When hexagonal Zr₅TiAl₃ [#193] is calculated with r2SCAN, the D(E_F) is 0.76 per eV per atom.